Compound, Space group, Theory, Result
triclinic UTe2Br2, #2, r2SCAN+rVV10, hole effective mass at 10 degrees from the crystallographic c direction 1.6 mₑ; hole band mass in a direction inclined at 13° to [100] 5.4 mₑ; effective mass of holes normal to the (010) plane 27 mₑ
monoclinic C14H42CdN4O16, #5, r2SCAN+rVV10, "hole eff. mass (b direction) 4.1 mₑ; m*_h,a 4.2 mₑ"
AsS2, P21, r2SCAN+rVV10, hole eff. mass (b direction) 0.49 mₑ; hole effective mass m_h* at 14° from the (001) normal 1.4 mₑ; hole band mass in a direction inclined at 14° to [100] 3.2 mₑ
Ge3Si2O(PO4)6, P-31c, DFT (r2SCAN), in-plane (ab) hole effective mass 13 mₑ; hole eff. mass (c direction) 3.1 mₑ
orthorhombic ordered Ba0.5Sr0.5Si2, #62, DFT (r2SCAN), "m*_h,a 0.56 mₑ; hole eff. mass (b direction) 1.1 mₑ; hole eff. mass (c direction) 1.1 mₑ"
tetragonal Na2InBS4, #82, DFT (r2SCAN), in-plane (ab) hole effective mass 1.1 mₑ; hole eff. mass (c direction) 0.47 mₑ
orthorhombic LiCuPtO4, #74, DFT (r2SCAN), "m*_h,a 0.84 mₑ; hole eff. mass (c direction) 2.7 mₑ; hole eff. mass (b direction) 5.5 mₑ"
Cu2MoO4, Fddd, DFT (r2SCAN), "hole eff. mass (c direction) 5.3 mₑ; hole eff. mass (b direction) 6.0 mₑ; m*_h,a 9.1 mₑ"
monoclinic Cd2CoNpO6, #14, r2SCAN+U, hole effective mass m_h* at 6° from the (001) normal 2.0 mₑ; hole band mass in a direction inclined at 6° to [100] 2.9 mₑ; hole eff. mass (b direction) 3.6 mₑ
trigonal RbHgAsCl6, #149, r2SCAN+rVV10, in-plane (ab) hole effective mass 29 mₑ; hole eff. mass (c direction) 6.2 mₑ
monoclinic KAc2NbO6, #12, DFT (r2SCAN), hole eff. mass (b direction) 2.9 mₑ; hole band mass in a direction inclined at 3° to [100] 5.5 mₑ; hole effective mass m_h* at 3° from the (001) normal 38 mₑ
monoclinic NdDy2In3Se6, #12, r2SCAN+rVV10, "hole effective mass perpendicular to the ab plane 0.13 mₑ; m*_h,a 0.36 mₑ; hole eff. mass (b direction) 0.36 mₑ"
monoclinic CdNiPuO6, #15, r2SCAN+U, "m*_h,a 3.0 mₑ; hole eff. mass (b direction) 12 mₑ; hole effective mass perpendicular to the ab plane 21 mₑ"
hexagonal TlSbO3, #182, r2SCAN+rVV10, in-plane (ab) hole effective mass 0.96 mₑ; hole eff. mass (c direction) 0.66 mₑ
triclinic ZnCN3H6I3, #1, r2SCAN+rVV10, "m*_h,a 0.41 mₑ; hole mass 17° off [01−1] 14 mₑ; hole mass 18° off [011] 45 mₑ"
orthorhombic Sr2CaS3, #71, r2SCAN+rVV10, "hole eff. mass (b direction) 0.85 mₑ; m*_h,a 0.94 mₑ; hole eff. mass (c direction) 0.96 mₑ"
rhombohedral RbBiS2, #160, r2SCAN+rVV10, in-plane (ab) hole effective mass 1.3 mₑ; hole eff. mass (c direction) 6.7 mₑ
monoclinic ordered Ba0.5Ca0.5Br2, #13, r2SCAN+rVV10, hole effective mass at 2 degrees from the crystallographic c direction 1.7 mₑ; hole effective mass at 2° from the normal to the bc plane 5.8 mₑ
monoclinic KCuPdS5, #11, DFT (r2SCAN), hole effective mass m_h* at 2° from the (001) normal 0.90 mₑ; hole band mass in a direction inclined at 2° to [100] 1.2 mₑ; hole eff. mass (b direction) 3.6 mₑ
triclinic CuC10N4H4S4Cl2, #2, r2SCAN+rVV10, hole band mass in a direction inclined at 3° to [100] 3.5 mₑ; effective hole mass along a direction 2 degrees from the crystallographic b axis 24 mₑ
monoclinic CrO(AsO4), #14, r2SCAN+U+rVV10, hole effective mass m_h* at 2° from the (001) normal 5.4 mₑ; hole eff. mass (b direction) 5.6 mₑ; hole band mass in a direction inclined at 2° to [100] 9.1 mₑ
monoclinic KSeH, #11, r2SCAN+rVV10, hole mass 17° off [10−1] 1.2 mₑ; hole mass transverse to that direction 1.7 mₑ
hexagonal Sb5O7I, #190, r2SCAN+rVV10, in-plane (ab) hole effective mass 8.9 mₑ; hole eff. mass (c direction) 0.49 mₑ
CrF6, R-3, r2SCAN+rVV10, in-plane (ab) hole effective mass 9.1 mₑ; hole eff. mass (c direction) 26 mₑ